Formula	Symmetry	Theory	Theoretical band gap [eV]
Pt5Sn	No. 12	r2SCAN	0.0
SnMg3O4	No. 115	HSEsol+SOC	0.4
MgGe2Zn2O5	No. 160	PBEsol	0.6
Au5Ag	P-6m2	HISS	0.0